First-principles data

We ran SevenNet-l3i5 (machine-learned potential) on LiVF4 (I41md) (+2.4% biaxial strain in the (100) plane) and found that its strain energy per atom is 5.099 meV per atom and its average in-plane stress (tensile positive) is 2.823 GPa.
We ran PET-OMat-S (machine-learned potential) on L11 NiCu (R3̄m) (+2% isotropic strain within the (0001) plane) and found that its strain energy per atom is 9.450 meV per atom and its average in-plane stress (tensile positive) is 6.451 GPa.
When Na2Li3F5 (I4/mmm) (-3% biaxial strain in the (001) plane) is calculated with DFT-PBEsol, the strain energy per atom is 7.693 meV per atom and the average in-plane stress (tensile positive) is -4.355 GPa.
When TiSiO₄ (P2) (uniaxial strain ε = +2.25% along [010]) is calculated with rigid-ion Morse (force field), the strain energy per atom is 0.996 meV per atom and the uniaxial stress (+ tensile, − compressive) is 0.924 GPa.
When ordered AlP₀.₅As₀.₂₅Sb₀.₂₅ (Cm) (uniaxial strain ε = +3% along [010]) is calculated with PET-OMAD-S (machine-learned potential), the strain energy per atom is 5.257 meV per atom and the uniaxial stress (+ tensile, − compressive) is 2.488 GPa.
We ran DFT-PBE on Ga2AlSb3 (Imm2) (+1% uniaxial strain along [100]) and found that its strain energy per atom is 0.654 meV per atom and its uniaxial stress (+ tensile, − compressive) is 0.727 GPa.
When ZrSn₄S₁₀ (P3̄m1) (+0.8% isotropic strain within the (0001) plane) is calculated with PBE+D3(BJ), the strain energy per atom is 1.256 meV per atom and the average in-plane stress (tensile positive) is 1.167 GPa.
When PtSi5C5Sn (P3m1) (+2.4% uniaxial strain along [1-100], other dimensions held) is calculated with PET-OMat-S (machine-learned potential), the strain energy per atom is 6.802 meV per atom and the uniaxial stress (+ tensile, − compressive) is 7.069 GPa.
When MnAl (Pm-3m) (+3% shear strain between [110] and [001]) is calculated with DFT-r2SCAN (remark: doubtful), the strain energy per atom is 4.928 meV per atom and the shearing stress is 3.582 GPa.
When TaNbO₅ (Pm) (+2% (001) biaxial strain, out-of-plane dimension fixed) is calculated with DFT-PBEsol, the strain energy per atom is 17.41 meV per atom and the average in-plane stress (tensile positive) is 10.20 GPa.
We ran MACE-MPA-0 (machine-learned potential) on NaBiS₂ (R3̄m) (+2.25% (0001) biaxial strain, out-of-plane dimension fixed) and found that its strain energy per atom is 7.827 meV per atom and its average in-plane stress (tensile positive) is 2.167 GPa.
When ordered InGa₀.₅Al₀.₅O₃ (P6̄m2) (+2% (0001) biaxial strain, out-of-plane dimension fixed) is calculated with DFT-PBEsol, the strain energy per atom is 11.44 meV per atom and the average in-plane stress (tensile positive) is 7.588 GPa.